With r2SCAN meta-GGA, we obtain for AlLa4N3 (space group P4/nmm) a γ (most stable face and termination) of 0.58 J m-2 and an electron work function for the energetically most favorable surface orientation and termination of 2.39 eV.
With r2SCAN meta-GGA, we obtain for N3ScTi5 (space group Pmn2_1) a density ρ of 4.72 g/cm3, an energy relative to the most stable decomposition products of 51 meV atom⁻¹, a cohesive energy of the solid of 6.06 eV/atom and an electronic density of states at the Fermi level N(E_F) of 0.44 per eV per atom.
Calculations on AlBa3N3 (space group P2_1/c) with r²SCANh yield a formation enthalpy of -0.88 eV/atom.
Calculations on HfLuO6Ta (space group P2_1/c) with HSE06 hybrid DFT yield a magnetic moment of 0.00 μ_B/atom.
With r2SCAN meta-GGA, we obtain for the (116) surface of LaYPd5Si2 (space group P4/mmm) a surface formation energy of 1.46 J m-2.
With r2SCAN meta-GGA, we obtain for Li4FeCoN2 (space group P-3m1) a compression modulus of 74 GPa.
Calculations on Bi5F2InN4O18 (space group P2) with HSE06 hybrid DFT yield a calculated direct band gap of 4.05 eV and a calculated E_gap with SO coupling of 3.29 eV.
With r²SCAN+rVV10, we obtain for CS2Ta2 (space group P321) a formation enthalpy of -1.09 eV/atom.
With HSE06 hybrid DFT, we obtain for AgCsHfS3 (space group Cmcm) a magnetic moment of 0.00 μ_B/atom.
With r²SCAN+rVV10, we obtain for C14Cs2Te3 (space group P-1) a formation enthalpy of -0.20 eV/atom.
With r2SCAN meta-GGA, we obtain for the (210) surface plane of PbPd2Sm (space group Fm-3m) a vacuum work function of 3.52 eV.
With the study of doping limits (r²SCAN+rVV10, against HSE06's band edges), we obtain for GaBP2 (space group I-42d) a p-type pinning level E_pin − E_VBM of -0.41 eV and an n-type dopability limit below the conduction-band minimum (CBM) of -0.67 eV.
Calculations on N4YZr3 (space group R-3m) with r2SCAN meta-GGA yield a compression modulus of 238 GPa.
With r2SCAN meta-GGA, we obtain for Ga2PtZr (space group Cmcm) a formation enthalpy of -0.86 eV/atom.
With HSE06 hybrid DFT, we obtain for BeHg4Se5 (space group I-4) a calculated direct band gap of 0.61 eV.
With HSE06 hybrid DFT, we obtain for ordered Sn0.75Ge0.25O2 (space group C2/c) a calculated direct band gap of 3.23 eV and a calculated E_gap with SO coupling of 3.23 eV.
Calculations on FNO4Y4 (space group P-3m1) with r²SCAN+rVV10 yield a formation enthalpy of -3.52 eV/atom.
Calculations on As3BiGa4 (space group P-43m) with r²SCAN+rVV10 yield a mean atomic volume of 24.6 Å³/atom.
With r²SCANh, we obtain for IrNbO32Sr16Ti6 (space group P-1) a calculated energy band gap of 1.91 eV.
Calculations on cubic GeO3Sr with r2SCAN meta-GGA yield a formation enthalpy of -2.44 eV/atom.
Calculations on the (211) surface plane of Ba4Be4Ge19 (space group I-43m) with r2SCAN meta-GGA yield a surface formation energy of 0.94 J m-2.
Calculations on Nb4O11Tl2 (space group C2/m) with r²SCAN+rVV10 yield a calculated energy band gap of 1.87 eV.
Calculations on half-Heusler MnPdTe with r2SCAN meta-GGA yield a formation enthalpy of -0.47 eV/atom.
Calculations on the (100) surface of NaTi7N8 (space group Fm-3m) with r2SCAN meta-GGA yield a surface formation energy of 1.21 J m-2.
Calculations on Ca3Ge4Rb (space group Pmmn) with r2SCAN meta-GGA yield a compression modulus of 30 GPa.
With r2SCAN meta-GGA, we obtain for the (10-1) surface plane of CN5Ti6 (space group C2/m) a surface formation energy of 1.58 J m-2.
Calculations on Ba2Mo2O4(OH)F7 (space group P1) with r2SCAN meta-GGA yield a density ρ of 4.50 g/cm3, an energy relative to the most stable decomposition products of 14 meV atom⁻¹ and a cohesive energy of the solid of 5.14 eV/atom.
With r²SCAN+rVV10, we obtain for K2SbAsF10 (space group P1) a hole polaron level depth (ε_pol − E_VBM) of 3.74 eV and a stabilisation energy of the self-trapped hole relative to the delocalised hole of 1.63 eV.
With r2SCAN meta-GGA, we obtain for the (111) surface of Gd2Ru2O7 (space group Fd-3m) (remark: may be polar) a surface formation energy of 1.24 J m-2.
With r2SCAN meta-GGA, we obtain for CsCuAl2Hf4N8 (space group P-3m1) a density ρ of 8.52 g/cm3, an energy relative to the most stable decomposition products of 64 meV atom⁻¹, a cohesive energy of the solid of 6.17 eV/atom and an electronic density of states at the Fermi level N(E_F) of 0.07 per eV per atom.
Calculations on As2GaKSr4Te3 (space group P4_2/m) with r²SCAN+rVV10 yield a shear elastic modulus of 18 GPa and an E of 46 GPa.
Calculations on ordered AlAs0.2P0.8 (space group Cmc2_1) with HSE06 hybrid DFT yield a calculated direct band gap of 2.87 eV.